BaIr₂P₂ [#139], on the lattice of BaIr2As2 / r²SCAN / mean nearest-neighbour distance 2.612 Å / average distance from the P site to its 4 nearest neighbors 2.391 Å
BaMnGe [#129], -3% biaxial strain in the (100) plane, other dimensions held / r²SCAN / mean nearest-neighbour distance 2.844 Å / distance from barium to the closest atom in its first coordination shell 3.394 Å / first-shell Ba bond distance (max.) 3.669 Å
SnSi₃O₈ [#65], on the lattice of GeSi3O8 / r²SCAN / mean nearest-neighbour distance 1.767 Å / average distance from the Sn site to its 6 nearest neighbors 1.954 Å
Ag₃Cu [#139], on the lattice of Pd3Cu / r²SCAN / mean nearest-neighbour distance 2.698 Å / average distance from the Ag site to its 12 nearest neighbors 2.715 Å